Simulation summary

formula	case	functional	remark	Hf 4f7/2 chemical shift referenced to the substrate's own Hf 4f7/2 line [eV]
hydroxylated monoclinic HfO2(-111) surface (2.3 terminal OH/nm², 2.3 bridging OH/nm²)	surface Hf atom (bonded to 6 O, and to F of the adsorbate; 1.6 Å below the adsorbate-free surface's top heavy atom) beside intact adsorbed SiF2, adsorbate coverage of 0.76 per nm²	PBEsol ΔSCF on r²SCAN+rVV10 geometries	its lab check passed, but had no case like this; less sure for a transition metal in a compound	0.38